Calculations on CdHgS2 [R3m] with PET-OMat-S (machine-learned potential) yield a ΔH$_{f}$ of -0.38 eV per atom.
Calculations on a sheet of Hf2Se3S with PBE0@PBE yield a calculated E$_{g}$ (direct) of 2.079 eV.
With GW (G0W0@PBE), we obtain for Tl$_{3}$AsS$_{3}$ [#160] (+2% equibiaxial strain in (11-20)) a calculated E$_{g}$ (direct) of 1.459 eV.
Calculations on CrTaNbC$_{3}$ [#38] (moments aligned ferromagnetically) with DFT (PBEsol) (remark: doubtful) yield a DOS near E$_{F}$ (about ±0.4 eV) of 0.457 states/eV per atom and a spin polarisation near the Fermi level of 24.05 %.
Calculations on BiMn$_{2}$ScO$_{6}$ [#146] (-0.8% equibiaxial strain in (0001)) with DFT (PBE) yield an atomic volume of 11.8 A^3/atom.
Calculations on FePtNi$_{2}$ [#47] (-1.2% equibiaxial strain in (001)) with DFT-LDA yield a DOS near E$_{F}$ (about ±0.2 eV) of 1.160 states/eV per atom, a mean Fermi velocity ⟨v$_{F}$⟩ of 2.562 10⁵ m/s, a spin polarisation near the Fermi level of -35.17 %, a largest single-site spin moment (m$_{max}$) of 2.620 μ_B, an E(ε) − E(0) of 4.047 meV/atom and an average in-plane stress (tensile positive) of -4.693 GPa.
Calculations on Cd5MnS5Se [P3m1] (at 0.5 GPa) with PBEsol0 yield a calculated VBM–CBM gap of 2.17 eV.
With HSE03, we obtain for a 2D sheet of Sn$_{4}$Se$_{3}$STe$_{4}$ (remark: doubtful: the step to a band edge, which was taken from another method's bands, may not hold here) an E$_{vac}$ − E$_{F}$ of 5.66 eV.